{"compound": "Cd2Sn3O8", "space_group": "C2/m", "system": "at 1.5 GPa", "method": "r2SCAN", "remark": "without LO-TO splitting", "highest zone-center phonon [cm-1]": 659}
{"compound": "Cd2AsI", "space_group": "I-42d", "method": "PBEsol", "remark": "without LO-TO splitting", "highest zone-center phonon [cm-1]": 245}
{"compound": "zinc cyanamide", "space_group": "No. 122", "system": "-1.5% strain along the [110] axis, no transverse cell relaxation", "method": "r2SCAN", "remark": "without LO-TO splitting", "highest zone-center phonon [cm-1]": 2119}
{"compound": "CaSb₂S₃O", "space_group": "No. 8", "system": "using the CaIn₂S₃O cell parameters", "method": "r2SCAN", "remark": "without LO-TO splitting", "highest zone-center phonon [cm-1]": 465}
{"compound": "ordered CdSe₀.₂Te₀.₈", "space_group": "No. 160", "system": "using the Hg₅SeTe₄ cell parameters", "method": "r2SCAN", "remark": "without LO-TO splitting", "highest zone-center phonon [cm-1]": 180}
{"compound": "Gd₃ScO", "space_group": "No. 221", "method": "MACE-MPA-0 (machine-learned potential)", "remark": "not the ground state; without LO-TO splitting", "highest zone-center phonon [cm-1]": 315}
{"compound": "ZrTiZnIn", "space_group": "P4mm", "method": "PBEsol", "remark": "without LO-TO splitting", "highest zone-center phonon [cm-1]": 231}
{"compound": "Na₂SrOsO₆", "space_group": "No. 225", "method": "PBEsol", "remark": "without LO-TO splitting", "highest zone-center phonon [cm-1]": 867}
{"compound": "Hf2TiCoV4Ge4", "space_group": "Amm2", "system": "at 15 GPa", "method": "r2SCAN", "remark": "without LO-TO splitting", "highest zone-center phonon [cm-1]": 378}
{"compound": "ordered Sc₂Hf₀.₅Ti₀.₅In₃", "space_group": "No. 139", "method": "PET-OMat-S (machine-learned potential)", "remark": "without LO-TO splitting", "highest zone-center phonon [cm-1]": 231}
{"compound": "Pd2AgSn2", "space_group": "P-3m1", "method": "PBEsol", "remark": "without LO-TO splitting", "highest zone-center phonon [cm-1]": 185}
{"compound": "Ti₂TaCN₂", "space_group": "No. 44", "method": "PBEsol", "remark": "without LO-TO splitting", "highest zone-center phonon [cm-1]": 695}